Computed values

* short-circuited Ru(0001)/Pca2_1-HfO₂(111)/Ru(0001) heterostructure, 6 cation planes thick, hcp Ru strained to fit the film, abrupt single-domain model, polarization counted from cubic fluorite, with 1/2 O removed and 1/2 F added for each outermost cation at its top interface, polarized toward the top interface, at the interface that the polarization points away from: r2SCAN+rVV10 (remark: not checked against measurements) density of atomic contacts across the interface between film-side O and electrode-side Ru 11.1 per nm², shortest contact distance between film O and electrode Ru atoms 1.98 Å, average O(film)–Ru(electrode) bond length 2.21 Å, density of atomic contacts across the interface between film-side Hf and electrode-side Ru 33.4 per nm², shortest contact distance between film Hf and electrode Ru atoms 2.97 Å, average Hf(film)–Ru(electrode) bond length 3.44 Å
* a shorted capacitor of polar (Pca21) Hf0.5Zr0.5O2 (001) between O-ended RuO2(100) electrodes, 8 cation planes thick, ordered alloy, rutile RuO2 strained to fit the film, abrupt single-domain model, polarization counted from cubic fluorite, with 1/2 O removed for each outermost cation at its top interface, polarized away from the top interface, at the interface that the polarization points toward: r2SCAN+rVV10 (remark: not checked against measurements; the film reconstructed here) density of atomic contacts across the interface between film-side O and electrode-side Ru 7.6 per nm², shortest contact distance between film O and electrode Ru atoms 1.87 Å, average O(film)–Ru(electrode) bond length 2.03 Å, density of atomic contacts across the interface between film-side Zr and electrode-side O 6.3 per nm², shortest contact distance between film Zr and electrode O atoms 2.01 Å, average Zr(film)–O(electrode) bond length 2.13 Å